| Crystal | System | Theory | Remark | Ionization potential [eV] |
|---|---|---|---|---|
| GeSb₂Te₄ | two-dimensional crystal | r²SCAN | doubtful | 5.33 |
| GeSb2Se2Te2 | sheet | LAK | doubtful | 5.67 |
| silver indium iodide AgInI₂ | two-dimensional crystal, uniaxial strain of +1.6% parallel to the shortest primitive vector | PBE | - | 5.63 |
| Bi₃SbTe₆ | two-dimensional crystal, in-plane ε_xx = ε_yy = +1.2% | HSE06 | - | 5.60 |
| ZnGeBr₆ | two-dimensional crystal | HSE06@PBE | - | 7.77 |
| Hf₃S₄Se₂ | two-dimensional crystal | PBEsol | - | 5.85 |
| Ge₅SiP₆ | two-dimensional crystal, in-plane ε_xx = ε_yy = +4.8% | PBEsol | - | 5.59 |
| GeSb₂S₄ | two-dimensional crystal | r²SCAN | doubtful | 5.16 |
| Hf₂ZrS₂Se₄ | two-dimensional crystal, in-plane ε_xx = ε_yy = +2% | HSE06@PBE | - | 6.37 |
| molybdenum selenide MoSe₂ | two-dimensional crystal, in the MoS₂ lattice | RPBE | - | 5.03 |
| beryllium aluminum sulfide BeAl₂S₄ | two-dimensional crystal | HSE06@PBE | - | 5.76 |
| W₂SSe₃ | two-dimensional crystal | PBEsol | doubtful | 5.11 |
| PbO | sheet | PBEsol | - | 4.66 |
| ZnSn3O4 | sheet, on the lattice of CdSn3O4 | PBE | doubtful | 5.11 |
| Pb2SSe | sheet, +1.5% biaxial strain in its plane | PBE0@PBE | doubtful | 5.11 |
| InSbSeTe₂ | two-dimensional crystal | PBEsol | doubtful | 5.40 |
| gallium selenide GaSe | two-dimensional crystal, -1.5% in-plane uniaxial strain perpendicular to the shortest lattice vector | HSE06@PBE | - | 6.31 |
| tungsten molybdenum selenide WMoSe₄ | two-dimensional crystal | SCAN | - | 5.42 |
| Sn3GeS8 | sheet, +3% uniaxial strain along a shortest lattice vector | PBE | - | 7.05 |
| ScSbSe₂Te | two-dimensional crystal, in-plane ε_xx = ε_yy = +2% | rSCAN | doubtful | 6.38 |
| GeS | two-dimensional crystal | PBE | - | 5.09 |
| tungsten sulfide WS₂ | two-dimensional crystal, +1.6% in-plane uniaxial strain perpendicular to the shortest lattice vector | PBEsol | - | 5.76 |
| SnSSe | sheet | r²SCAN | doubtful | 6.41 |
| hafnium oxide HfO₂ | two-dimensional crystal | HSE06 | - | 9.06 |